LDA predicts that Pb_Pt (next to 3 Al and 5 Ru) in Al4NiPt4Ru3 (Cm) (1 in 12) has a density of states within about 0.4 eV of the Fermi level of 0.725 states/eV per atom.

HSE06 predicts that a vanadium dopant on a molybdenum site in CoMoRuTi3 (P4mm) (1 in 4) has a density of states within about 0.4 eV of the Fermi level of 0.523 states/eV per atom.

HSE06 predicts that Sn_Si (site 2 of 2) in palladium silicide (Pd2Si) (P31m) (1 in 9) has a density of states within about 0.4 eV of the Fermi level of 0.172 states/eV per atom.

HSE06 gives neutral Va_In in GaInN2Sc4 (P-6m2) (32-atom cell) a density of states within about 0.4 eV of the Fermi level of 0.434 states/eV per atom.

PBEsol predicts that GaMg3 (P-6m2) (remark: doubtful) has a density of states within about 0.4 eV of the Fermi level of 0.416 states/eV per atom.

r²SCAN+SOC gives B2 W0.5Mo0.5 a density of states within about 0.4 eV of the Fermi level of 0.506 states/eV per atom.

r²SCAN-L gives Pb_Ag in silver (Ag) (Fm-3m) (1 in 27) (remark: doubtful) a density of states within about 0.4 eV of the Fermi level of 0.277 states/eV per atom.

LDA predicts that Ag3Au13 (Amm2) (remark: doubtful) has a density of states within about 0.4 eV of the Fermi level of 0.267 states/eV per atom.